Calculated properties

According to hybrid DFT (HSE06), Ti7Sn4 [R-3m, no. 166] has a computed bandgap energy of 0.00 eV.